Task: estimate the PBEsol result for Cs1 F6 Pt1 Rb1 (P312, #149).
Answer: B0 13 GPa

Q: What does PET-OMAD-S+D3(BJ) (machine-learned potential) give for La5YO9 (P3m1) (remark: doubtful: it relaxed to a cell whose proportions differ from the given one's by over 8%)?
A: The B0 is 165 GPa.

Q: What does PBEsol give for Sc4CSe3 (Cmmm)?
A: The B0 is 102 GPa.

Q: What does MACE-MPA-0 (machine-learned potential) give for Cu4 Nb1 Pt1 (F4̄3m, #216)?
A: The B0 is 201 GPa.

Task: estimate the PBEsol result for Ca1 Cu1 Pd1 (Imma, #74).
Answer: B0 94 GPa

Task: estimate the PET-MAD-S 1.6 (machine-learned potential) result for Nb1 O8 V1 Y2 (I4̄m2, #119).
Answer: B0 132 GPa

Task: estimate the MACE-MPA-0 (machine-learned potential) result for Be1 Mg3 O4 (I4̄2m, #121).
Answer: B0 132 GPa

Q: What does PET-OMAD-S (machine-learned potential) give for In2 Li1 Rh1 (Fm3̄m, #225)?
A: The B0 is 98 GPa.

Q: What does PBEsol give for Al5 Ni1 Ru4 (P4/mmm, #123)?
A: The B0 is 208 GPa.

Task: estimate the r2SCAN result for Au4 Ba1 La1 Pd6 (Immm, #71).
Answer: B0 119 GPa

Task: estimate the PBEsol result for Ni1 Si1 Zr4 (I422, #97).
Answer: B0 123 GPa

Q: What does PET-MAD-S 1.6 (machine-learned potential) give for ordered ZrVSn₀.₇₅Ge₀.₂₅ (I4mm, #107)?
A: The B0 is 122 GPa.

Task: estimate the PET-OMAD-S (machine-learned potential) result for ScGaAl (P-6m2).
Answer: B0 86 GPa

Q: What does PBEsol give for Co1 Mo1 Ru1 W1 (Pmm2, #25)?
A: The B0 is 301 GPa.

Task: estimate the PBEsol+D3 result for LiAgSO4 (I-4).
Answer: B0 50 GPa

Q: What does MACE-MPA-0 (machine-learned potential) give for ordered AlP₀.₈Sb₀.₂ (Cm, #8)?
A: The B0 is 87 GPa.

Q: What does PBEsol give for Mg1 O3 Pt1 (R3c, #161)?
A: The B0 is 196 GPa.

Task: estimate the PBEsol result for In2 Pt3 Te2 (R3̄m, #166).
Answer: B0 91 GPa

Q: What does PET-OMat-S (machine-learned potential) give for MgZn3CdTe5 (P1)?
A: The B0 is 39 GPa.

Q: What does MACE-MPA-0 (machine-learned potential) give for Ag1 O4 Sb1 Zn1 (I4̄, #82)?
A: The B0 is 48 GPa.

Task: estimate the SevenNet-l3i5 (machine-learned potential) result for Al2 Li1 Sc3 (P4/mmm, #123).
Answer: B0 59 GPa

Q: What does PET-MAD-S 1.6+D3(BJ) (machine-learned potential) give for Bi1 Ca1 Cl1 Mg1 (R3̄m, #166)?
A: The B0 is 41 GPa.

Q: What does PET-MAD-S 1.6 (machine-learned potential) give for B1 S3 Sc4 (Cmmm, #65)?
A: The B0 is 94 GPa.

Q: What does PET-MAD-S 1.6 (machine-learned potential) give for C1 Hf5 Zr1 (Cm, #8)?
A: The B0 is 98 GPa.